Simulation summary

According to r²SCAN+D4, O4SeZr (Pnma) has a G of 37 GPa and a Young's modulus of 95 GPa.